{"compound": "silver(I) nitrite", "space_group": "Imm2, #44", "system": "2D form, 3-layer slab", "method": "optB86b-vdW", "electron affinity (EA) [eV]": 5.92}